First-principles data

PBE gives the (010) surface of ZrTi2N3 (space group Immm) (6.6 Å film) a surface energy of 1.25 J m-2.
MACE-MPA-0 (machine-learned potential) predicts that the (100) face of AsIn3P2 (space group I-4m2) (8.5 Å thick film) has a surface energy of 0.52 J m-2.
LDA predicts that the (10-10) face of IrMn3 (space group P63/mmc) (13.3 Å thick film) (remark: doubtful: it includes the strain energy of another functional's geometry) has a surface energy of 3.31 J m-2.
LDA (VWN) gives the (110) surface of ScTaFe2 (space group Fm-3m) (8.6 Å film) (remark: doubtful: it includes the strain energy of another functional's geometry) a surface energy of 2.58 J m-2.
r2SCAN gives the (010) face of beta-tungsten diphosphide (22.3 Å thick film) (remark: doubtful: it includes the strain energy of another functional's geometry) a surface energy of 1.54 J m-2.
CHGNet 0.3.0 (machine-learned potential) gives the (0001) face of corundum-type indium sesquioxide (space group R-3c) (7.4 Å thick film) a surface energy of 0.75 J m-2.
PBEsol predicts that the (11-20) face of AlN2Y (space group P3m1) (6.9 Å thick film) has a surface energy of 0.98 J m-2.
PET-OMAD-S (machine-learned potential) gives the (10-11) surface of GeSb2Te4 (space group R-3m) (3.7 Å film) a surface energy of 0.41 J m-2.
r²SCAN+D3(BJ)-ATM predicts that the (100) surface of BaScO2I (space group Cmcm) (9.1 Å film) (remark: doubtful: it includes the strain energy of another functional's geometry) has a surface energy of 1.32 J m-2.
r2SCAN predicts that the (100) face of Ge2Hf3 (space group P4/mbm) (10.8 Å thick film) (remark: doubtful: it includes the strain energy of another functional's geometry) has a surface energy of 2.31 J m-2.
PBEsol gives the (11-20) face of NiPd (space group R-3m) (6.6 Å thick film) a surface energy of 2.09 J m-2.
r2SCAN gives the (11-20) face of Cd2SeTe (space group P3m1) (8.9 Å thick film) a surface energy of 0.24 J m-2.